Computed values

Formula  Symmetry  Theory  Result
filled skutterudite CaRu₄As₁₂  -  r2SCAN  average QTAIM atomic volume of Ca 14.1 Å^3; average QTAIM atomic volume of Ru 16.8 Å^3; average QTAIM atomic volume of As 19.1 Å^3
Na2CuF5  Imm2  r2SCAN  average QTAIM atomic volume of Na 9.1 Å^3; average QTAIM atomic volume of Cu 6.8 Å^3; average QTAIM atomic volume of F 16.7 Å^3